Computed values

| crystal | space group | system | theory | remark | result |
|---|---|---|---|---|---|
| monoclinic HfO2 | P21/c | Na on Hf's site, net spin 1 μB at charge 0 and 0 μB at charge -1, in a metastable form at charge 0 | r2SCAN | the host also self-traps holes; such energies were too low in their lab check | vertical photoionization energy for hole emission from charge state 0 1.52 eV |
| monoclinic Ga2O3 | - | C_O defect, 3-fold Ga-coordinated O site, mean distance 1.91 Å, total magnetic moment 0 μB for q = +2 and 1 μB for q = +1, metastable configuration for q = +1 | r2SCAN | one charge is never the lowest (negative U); such energies were too low in their lab check | vertical optical transition energy for electron ionization at q = +1 2.48 eV |
| β-Si3N4 | - | Fe_i defect, net spin moment: 2 μB for charge -2, 1 μB for charge -3 | r2SCAN | the same atoms are lower as another defect; may be a broken-symmetry spin state; such energies were too low in their lab check | vertical optical transition energy for electron ionization at q = -3 1.14 eV; vertical transition energy for radiative hole capture, initial charge state -3 3.85 eV |
| m-ZrO2 | - | S_O defect, oxygen site having 3 zirconium neighbours, mean distance 2.09 Å, excess of spin-up over spin-down worth 0 μB at charge +4 and 1 μB at charge +3 | DD-r2SCAN | it has rearranged away from the named sites; one charge is never the lowest (negative U); a lower electronic state was found; the host also self-traps holes; such values missed their lab check | vertical photoionization energy for hole emission from charge state +4 4.41 eV |
| alpha-quartz SiO2 | P3221 | Ir_i defect, net magnetization 0 μB (q = -1), 1 μB (q = -2), metastable geometry for q = -2 | r2SCAN | one charge would lose its carrier to a band; such energies were too low in their lab check | vertical optical transition energy for electron ionization at q = -2 1.35 eV; vertical transition energy for radiative hole capture, initial charge state -2 5.25 eV |
| ZnGaInO4 | P2/m | nearest-neighbor V_Zn–V_O pair, ordered-cation cell, O site, neighbours 2 Ga + 2 Zn, d_avg = 1.99 Å, M = 0 μB (q = +2), M = 1 μB (q = +1), metastable at q = +1 | HISS | one charge is never the lowest (negative U); such values missed their lab check | vertical optical transition energy for electron ionization at q = +1 1.98 eV; vertical transition energy for radiative hole capture, initial charge state +1 2.06 eV |